Calculated properties

rVV10 gives C16H22Br6F2As2Sn (P-1) a bulk modulus of 11 GPa.